Computed values

With PBEsol, we obtain for Rb₃InH₆ [Fm3̄m] (remark: without LO-TO splitting) a maximum zone-center phonon frequency (no LO-TO splitting) of 1452 cm-1. With PBEsol, we obtain for TiHfCr4 [F-43m] (remark: without LO-TO splitting) a maximum zone-center phonon frequency (no LO-TO splitting) of 391 cm-1. With HSE06, we obtain for NiGe [P4/nmm] (-4.5% biaxial strain in the (110) plane, other dimensions held) (remark: without LO-TO splitting) a maximum zone-center phonon frequency (no LO-TO splitting) of 360 cm-1. With HSE06, we obtain for K₂V₂Br₅Cl [Amm2] (with the lattice vectors of Rb₂V₂Br₅Cl) (remark: without LO-TO splitting) a maximum zone-center phonon frequency (no LO-TO splitting) of 289 cm-1. With PBEsol, we obtain for NbCoP [P-62m] (remark: without LO-TO splitting) a maximum zone-center phonon frequency (no LO-TO splitting) of 409 cm-1. Calculations on SrRuO₃ [I4/mcm] (ε_biax = +1% in the (110) plane) with PET-OMat-S (machine-learned potential) (remark: without LO-TO splitting) yield a maximum zone-center phonon frequency (no LO-TO splitting) of 612 cm-1. Calculations on SrCa₃Sn₂O₈ [Pm] with PBEsol (remark: without LO-TO splitting) yield a maximum zone-center phonon frequency (no LO-TO splitting) of 594 cm-1. With HSE06, we obtain for Ti3ZnCo2 [P4/mmm] (remark: without LO-TO splitting) a maximum zone-center phonon frequency (no LO-TO splitting) of 293 cm-1. With r2SCAN, we obtain for BaCu₂S₂ [I4₁/amd] (ε_biax = -2% in the (001) plane) (remark: without LO-TO splitting) a maximum zone-center phonon frequency (no LO-TO splitting) of 392 cm-1. With MACE-MPA-0 (machine-learned potential), we obtain for TiNi₄ [I4/m] (remark: without LO-TO splitting) a maximum zone-center phonon frequency (no LO-TO splitting) of 210 cm-1. With HSE06, we obtain for ScAuC₂ [Amm2] (remark: without LO-TO splitting) a maximum zone-center phonon frequency (no LO-TO splitting) of 1556 cm-1. With r²SCAN+D3(BJ), we obtain for Sn₂TiS₃Se₃ [P3m1] (remark: without LO-TO splitting) a maximum zone-center phonon frequency (no LO-TO splitting) of 345 cm-1. Calculations on Ga3SbN3As [P3m1] (on the lattice of Ga3AlN3As) with MACE-MPA-0 (machine-learned potential) (remark: without LO-TO splitting) yield a maximum zone-center phonon frequency (no LO-TO splitting) of 726 cm-1. Calculations on Na2LiAg3C6 [R32] with PBEsol (remark: without LO-TO splitting) yield a maximum zone-center phonon frequency (no LO-TO splitting) of 1977 cm-1. With r2SCAN, we obtain for Ti₆Al₃C₂N [Cm] (ε_biax = -2.4% in the (010) plane) (remark: without LO-TO splitting) a maximum zone-center phonon frequency (no LO-TO splitting) of 725 cm-1. With HISS, we obtain for Sc2ZrGaC [P4/mmm] (remark: without LO-TO splitting) a maximum zone-center phonon frequency (no LO-TO splitting) of 605 cm-1. Calculations on ZnLa₂SiO₆ [R3̄] with r2SCAN (remark: without LO-TO splitting) yield a maximum zone-center phonon frequency (no LO-TO splitting) of 761 cm-1. With HISS, we obtain for BaPtAu₄ [Cmmm] (at p = 4 GPa) (remark: without LO-TO splitting) a maximum zone-center phonon frequency (no LO-TO splitting) of 183 cm-1. With PET-OMAD-S (machine-learned potential), we obtain for Zn₂Y₂Cu₂As₃P [Cm] (+2% biaxial (001) strain at constant perpendicular cell length) (remark: without LO-TO splitting) a maximum zone-center phonon frequency (no LO-TO splitting) of 277 cm-1. Calculations on Hf₂Zr₂O [P3̄m1] with PBEsol (remark: without LO-TO splitting) yield a maximum zone-center phonon frequency (no LO-TO splitting) of 435 cm-1. Calculations on Be₂SnZn₂Te₅ [Imm2] with MACE-MPA-0 (machine-learned potential) (remark: without LO-TO splitting) yield a maximum zone-center phonon frequency (no LO-TO splitting) of 494 cm-1. With r2SCAN, we obtain for SrAuP [P6₃/mmc] (remark: without LO-TO splitting) a maximum zone-center phonon frequency (no LO-TO splitting) of 207 cm-1. With PBEsol, we obtain for Ca2AgAuO4 [C2/m] (remark: without LO-TO splitting) a maximum zone-center phonon frequency (no LO-TO splitting) of 529 cm-1. With PET-OMat-S (machine-learned potential), we obtain for Mo₄W₅ [P3̄m1] (with the lattice vectors of Ta₄W₅) (remark: without LO-TO splitting) a maximum zone-center phonon frequency (no LO-TO splitting) of 216 cm-1.